formula	space group	case	theory	remark	result
(110) NiTeO4 surface	No. 74	t_film = 4.3 Å	r²SCAN	not the ground state	largest spin moment on one atom 1.627 μB
(100) SrPdP surface	No. 109	t_film = 10.5 Å	LDA	-	calculated band gap 0.00 eV
MnCoPd2Ni6	C2	-	GGA-PBEsol	-	density 9.772 g/cm³; mean distance to the nearest neighbour 2.435 Å; lattice constant a 4.353 Å; lattice constant b 12.80 Å; lattice constant c 4.356 Å; β of the conventional cell 108.1 °
Y4GaTeSe2	No. 10	neutral Te-site vacancy (V_Te), 32-atom supercell	vdW-DF3-opt2	-	density of states within about 0.4 eV of the Fermi level 0.438 states/eV per atom
Cd2Zn3STe4	No. 8	neutral S-site vacancy (V_S), 40-atom supercell	r²SCAN	-	mean outward shift of the defect site's first shell of neighbours 0.066 Å; largest shift of a host atom 0.918 Å
gamma-MoC	-	Pt on the Mo site (Pt_Mo), site fraction 1/18	r²SCAN+rVV10	-	substitution energy 3.07 eV
RbK3Na2As2	No. 156	-	HSE	-	calculated band gap 0.68 eV
MgHfSb	No. 129	-	HSE	-	calculated band gap 0.00 eV
Hf5Ga2C3	C2/m	neutral Ga vacancy, 30-atom cell	r²SCAN	-	mean outward shift of the defect site's first shell of neighbours -0.003 Å; largest shift of a host atom 0.065 Å
MoGe5N8	No. 6	mid pair	TPSS	-	net spin moment of the cell 2 μB; largest spin moment on one atom 1.966 μB
(110) AgAlO2 surface	No. 122	t_film = 5.2 Å	HISS	-	calculated smallest direct gap 3.759 eV
TiMo5Al2	R-3m	-	r²SCAN	-	density of states within about 0.4 eV of the Fermi level 1.075 states/eV per atom